Compound; Space group; Method; Result
CuBeF4; P2_1/c; r²SCAN+rVV10; "mass per unit volume 3.68 g/cm³; E_coh per atom 4.58 eV/atom"
Na5As2H; I41md; r²SCAN; "mass per unit volume 2.51 g/cm³; ΔE vs. competing phases 26 meV atom⁻¹; E_coh per atom 2.15 eV/atom"